Computed values

formula  space group  system  functional  remark  result  experiment
hexagonal hafnium diboride  -  -  r²SCAN  -  electrical resistivity along the a axis at 300 K 4.8 μΩ-cm; c-axis resistivity at 300 K 5.8 μΩ-cm  resistivity = 11 μΩ cm, resistivity = 10 μΩ cm
BaSrAg₂Se₂F₂  P4mm  -  r²SCAN  -  volume 21 Å3/atom  -
Ag₂HgGeO₄  Fmm2  p-type carriers  r²SCAN + SOC  The undoped crystal's own electrons and holes change the coefficient by 10 μV/K or more up to 10²¹ per cm³ at 300 K, up to 10²¹ at 600 K and up to 10²¹ at 900 K, and the second set's often at heavier doping and lower temperature too. Those values, of which some even have their sign reversed, hang on the overlap, and on giving electrons and holes the same relaxation time. r2SCAN can close a real gap. HSE06 gives these bands a gap of 0.81 eV  maximum power factor divided by relaxation time at 300 K 7.0 ×10¹⁰ W/(m K² s); maximum power factor divided by relaxation time at 600 K 3.3 ×10¹⁰ W/(m K² s); maximum power factor divided by relaxation time at 900 K 0.078 ×10¹⁰ W/(m K² s)  -
ZnGaAlTeSe3  P1  at 600 K  r²SCAN+rVV10  -  wavenumber below which vibrational modes carry 50% of the heat current 39 cm-1; wavenumber below which vibrational modes carry 90% of the heat current 75 cm-1  -
SmPtP  P6̄m2  -  r²SCAN  -  ωp 3.9 eV; root-mean-square Fermi velocity 0.51 ×10⁶ m/s; electronic density of states N(EF) for both spin directions 0.44 per eV per atom; dimensionless electron–phonon coupling (EPC) strength λ 0.43; electron–phonon transport coupling constant λtr 0.48; phonon energy at which the cumulative transport electron-phonon coupling reaches half its total 13 meV  -
Mg₂MnCr₃S₈  R3̄m  at 300 K  r²SCAN  metallic, and in good metals electrons carry most of the heat; the lattice part leaves out scattering by electrons, so may be too high  κ_lat (a axis) 9.7 W/m·K; phonon thermal conductivity along b 9.7 W/m·K; phonon thermal conductivity parallel to c 7.0 W/m·K  -
AgMoO3F  P21/m  electrons  HSE06 + SOC  -  absolute Seebeck coefficient S(T = 300 K) at doping level N = 1e+18 cm⁻³ -602 μV K⁻¹; absolute Seebeck coefficient S(T = 300 K) at doping level N = 1e+19 cm⁻³ -405 μV K⁻¹; absolute Seebeck coefficient S(T = 300 K) at doping level N = 1e+20 cm⁻³ -218 μV K⁻¹; absolute Seebeck coefficient S(T = 300 K) at doping level N = 1e+21 cm⁻³ -103 μV K⁻¹  -
V2O5  C2/m  -  r²SCAN+rVV10  -  highest phonon frequency ω_max 1103 cm-1; ωLO,max at Γ 1102 cm-1; DOS-weighted average phonon frequency ωav 424 cm-1; Debye temperature from the mean phonon frequency 814 K; width of the largest phonon bandgap 0 cm-1; E_ZPE 78.9 meV per atom  -
Na₃NpO₄(OH)₂  Fdd2  -  r²SCAN  -  highest polar LO phonon frequency 3665 cm-1  -
BaZn₂As₂  Fddd  -  r²SCAN+rVV10  -  average phonon frequency of the Ba atoms 76 cm-1; average phonon frequency of the Zn atoms 134 cm-1; average phonon frequency of the As atoms 152 cm-1  -
CdInSbS  R3m  -  r²SCAN+rVV10  -  minimum In–S interatomic distance 2.53 Å; minimum Cd–S interatomic distance 2.66 Å; minimum In–Sb interatomic distance 2.75 Å  -
Mg₇Si₈O₂₂(O₂)  C2/m  at 600 K  r²SCAN  -  lattice contribution to the thermal conductivity 2.7 W/m·K; κ_lat without phonon-isotope scattering 2.7 W/m·K; lattice thermal conductivity including grain-boundary scattering (100 nm grains) 2.6 W/m·K; lattice thermal diffusivity (D_lat) 0.88 mm²/s; heat capacity at constant volume (Cv) 3.10 MJ/(m³ K); anharmonic linewidth/frequency (heat-capacity-weighted, %) 4.3  -